Calculated properties

Sr2HfGeO6 in R-3, #148 by DFT-r2SCAN → ΔEf -3.08 eV per atom
Al4V2O11 in P321 by r²SCAN+rVV10 → ΔEf -2.93 eV per atom
TbReSi2 in Cmcm, #63 by DFT-PBE → ΔEf -0.52 eV per atom
NaBaPdH3 in P63/mmc by r²SCANh → ΔEf -0.54 eV per atom